Crystal & Symmetry & Functional & Result \\
\hline
Cl$_6$NaRbZr & No. 163 & r2SCAN+rVV10 & Na NQCC (absolute value) 0.478 MHz; Na NQR frequency ν$_{NQR}$ (highest line) 0.239 MHz; EFG tensor eigenvalue V$_{zz}$ for Zr -0.72 ×10²¹ V/m²; zirconium electric field gradient (EFG) asymmetry parameter 0.00; Zr NQCC (absolute value) 3.06 MHz; Zr NQR frequency ν$_{NQR}$ (highest line) 0.918 MHz \\
Al$_3$CuLa$_2$ & No. 194 & r2SCAN & Cu NQCC (absolute value) 2.09 MHz; Cu NQR frequency ν$_{NQR}$ (highest line) 1.04 MHz; EFG tensor eigenvalue V$_{zz}$ for Al 1.51 ×10²¹ V/m²; aluminum electric field gradient (EFG) asymmetry parameter 0.00; Al NQCC (absolute value) 5.34 MHz; Al NQR frequency ν$_{NQR}$ (highest line) 1.60 MHz \\
AlAu$_2$Zn & No. 12 & r2SCAN & Al NQCC (absolute value) 0.973 MHz; Al NQR frequency ν$_{NQR}$ (highest line) 0.258 MHz \\
C6H10O2S & Pnma & r2SCAN+rVV10 & S NQCC (absolute value) 2.23 MHz; S NQR frequency ν$_{NQR}$ (highest line) 1.26 MHz \\
Bi$_3$InRh$_4$Sr$_2$ & No. 115 & r2SCAN & In NQCC (absolute value) 75.9 MHz; In NQR frequency ν$_{NQR}$ (highest line) 12.6 MHz \\
BaNiSb$_2$ & No. 63 & r2SCAN+rVV10 & Ni NQCC (absolute value) 5.22 MHz; Ni NQR frequency ν$_{NQR}$ (highest line) 2.61 MHz \\
F$_{11}$LiOV$_4$ & No. 1 & r2SCAN+U & O NQCC (absolute value) 0.893 MHz; O NQR frequency ν$_{NQR}$ (highest line) 0.254 MHz \\
Na$_2$Cu$_2$Si$_4$O$_{11}$·2H$_2$O & No. 2 & r2SCAN+U & Cu NQCC (absolute value) 77.4 MHz; Cu NQR frequency ν$_{NQR}$ (highest line) 38.7 MHz \\
crednerite (CuMnO$_2$) & - & r2SCAN+U & Mn NQCC (absolute value) 19.6 MHz; Mn NQR frequency ν$_{NQR}$ (highest line) 5.78 MHz; EFG tensor eigenvalue V$_{zz}$ for O -3.50 ×10²¹ V/m²; oxygen electric field gradient (EFG) asymmetry parameter 0.77; O NQCC (absolute value) 2.17 MHz; O NQR frequency ν$_{NQR}$ (highest line) 0.596 MHz \\
Ti2SbS6 & C2/m & r2SCAN+rVV10 & Sb NQCC (absolute value) 31.2 MHz; Sb NQR frequency ν$_{NQR}$ (highest line) 9.17 MHz \\
BaMg$_2$Sr & No. 123 & r2SCAN & Sr NQCC (absolute value) 7.98 MHz; Sr NQR frequency ν$_{NQR}$ (highest line) 1.33 MHz; EFG tensor eigenvalue V$_{zz}$ for Mg -0.03 ×10²¹ V/m² \\
Ga$_3$PdRu$_2$ & No. 123 & r2SCAN & Pd NQCC (absolute value) 89.8 MHz; Pd NQR frequency ν$_{NQR}$ (highest line) 26.9 MHz \\